Computed values

amorphous InGaZnO4, O atom (bonded to 2 In and 1 Ga at 1.89 to 2.10 Å), defect-free, quenched sample 3
functional: r2SCAN with semicore states
remark: such values missed their lab check; a learned potential made the glass
quadrupole coupling C_Q of ¹⁷O: 5.74 MHz